crystal, case, theory, remark, result
the sublimation 1/2 Ga2(OSiMe3)2H4(s) → GaC3H11OSi(g), "molecular crystal, space group C2/c, 2 formula units per primitive cell, hypothetical packing copied from the Al analogue", r2SCAN-D4//rev-vdW-DF2, the same calculation in rev-vdW-DF2 missed its lab check on differences between like compounds, static sublimation energy (no vibrations) 142.7 kJ/mol; sublimation enthalpy at 298 K (estimated as the static energy minus 2RT) 137.7 kJ/mol
the reaction BH2F* → BH2* + F* on Mo(111), -, r2SCAN+rVV10//rev-vdW-DF2, not checked against measurements, reaction energy (each species adsorbed separately) -0.61 eV
"NH3 on mono-H-terminated Si(100)-(2×1), both dimer atoms carrying one H each", "intact molecule, surface coverage 0.85 nm^-2", r2SCAN+rVV10, -, net Bader charge on the adsorbate 0.00 e; vacuum level shift on adsorption -0.29 eV
formation of the F⁺ fragment ion from gaseous SO2F⁺ by neutral loss of SO2, -, ωB97M-V//ωB97X-D3(BJ), not checked against measurements, dissociation energy at 0 K 8.58 eV
"O vacancy plus 2 H near the a-SiO2/a-InGaZnO4 heterointerface, model 2", at a depth of 5.7 Å in amorphous SiO2 from interface 1, HSE06, one site in one model; not checked against measurements, binding energy (positive if bound) relative to 2 free H atoms (charge 0 before and after) 5.27 eV; binding energy (positive if bound) relative to 2 free H atoms (Fermi level at the CBM of amorphous InGaZnO4) 5.27 eV
zinc blende AlN with Sc on 8.33% of the cation sites, "stress-free, one quasi-random Al44Sc4N48 cell", PBEsol, not checked against measurements, energy relative to the wurtzite phase 56.0 meV per formula unit
"La-substituted rutile TiO2 (8-f.u. supercell, 2 La_Ti, 1 oxygen vacancy)", "coherent epitaxial (110) film on SnO2, most stable of the arrangements tested, P1 structure", r2SCAN+rVV10, not checked against measurements; the rutile cell is probably only metastable; the rutile cell is partly reconstructed; for one orientation of the dopants, strain energy relative to the stress-free cell 76.8 meV per formula unit; mean in-plane stress (positive if tensile) -4.7 GPa; strain imposed on the film's plane through the basal lattice constant (positive if tensile) -4.84 %; strain imposed on the film's plane through lattice constant c (positive if tensile) 3.64 %
reaction Ru(chd)(CO)2* → Ru(CO)2* + chd* on Ru(10-15), "chd: 1,3-cyclohexadiene", harmonic transition-state theory on RPBE//rev-vdW-DF2, "the barrier may be far too high, as the path may not begin at the reactant's lowest pose", "log10 of the forward rate constant in s⁻¹ (200 °C) 7.6; log10 of the forward rate constant in s⁻¹ (300 °C) 8.8; log10 of the forward rate constant in s⁻¹ (400 °C) 9.6; log10 of the backward rate constant in s⁻¹ (300 °C, per site at unit coverages) 3.0"
a-InGaZnO4 model prepared by cooling at 3 K/ps, "O atom (neighbours Zn at 2.13 Å (which has 4 O), In at 2.16 Å (5 O), In at 2.16 Å (4 O), In at 2.28 Å (5 O); 2.83 Å from the defect) at an O vacancy (charge +2; the missing O was bonded to 3 In; nearest metals In at 2.2 Å, In at 2.3 Å, In at 2.4 Å, Zn at 2.8 Å and Ga at 3.4 Å)", HSE06 on r2SCAN geometries, such values missed their lab check; a learned potential made the glass; includes a lasting rearrangement of the glass, quadrupole coupling C_Q of ¹⁷O -3.45 MHz; field-gradient asymmetry η 0.89
ReF4⁻ formation by electron attachment to gas-phase ReOF4 with loss of a neutral oxygen atom, -, PBE0-D3(BJ)//ωB97X-D3(BJ), not checked against measurements; a ground state's spin is unsure, thermochemical threshold energy at 0 K 3.22 eV
HfCp(NMe2)3 adsorbed on bare monoclinic ZrO2(-111), "intact molecule, surface coverage 0.75 nm^-2", rev-vdW-DF2//r2SCAN+rVV10, not checked against measurements, adsorption energy (negative if bound) -2.08 eV
Ir(cyclo[CH2CH2CHCHCH2CHCHCH])(EtCp) adsorbed on Al/Ir-terminated IrAl(110), -, r2SCAN+rVV10//rev-vdW-DF2, the same calculation in rev-vdW-DF2 missed its lab check, "formation energy (against Ir(s), CH4(g) and H2(g)) 15.02 eV"